First-principles data

formula & symmetry & functional & density of states within about 0.4 eV of the Fermi energy [states/eV per atom] \\
\hline
monoclinic TaAg4 & C2/m, monoclinic & r2SCAN-L & 0.679 \\